Calculated properties

| formula | symmetry | system | theory | calculated band-gap energy [eV] |
|---|---|---|---|---|
| GaPOS3 | P1 | +1.2% uniaxial strain along [001] | vdW-DF | 2.61 |